At the r²SCAN+SOC level, a neutral Ba vacancy in BaNi2Ga2 (Cmcm) (30-atom cell) shows a density of states N(E) averaged over approximately EF ± 0.4 eV of 0.594 states/eV per atom.